Calculated properties

compound, case, method, C-C bond length within the adsorbate [Å]
Al(N(CH3)2)(Me-amd) adsorbed on Al/Ni-terminated NiAl(110), "Me-amd: N,N'-dimethylacetamidinate", rev-vdW-DF2, 1.49